{"formula": "monoclinic InGa₃Al₂N₆", "sg": "C2, no. 5", "case": "(100) face, 14.4 Å film", "xc": "HSE06 hybrid DFT", "surface energy γ [J/m^2]": 2.06}
{"formula": "monoclinic Pb₅SnS₂Te₄", "sg": "Pm, no. 6", "xc": "optB88-vdW", "theoretical widest band gap in the vicinity of the Fermi level [eV]": 0.513, "theoretical HOMO-LUMO energy gap ΔE_HL [eV]": 0.513}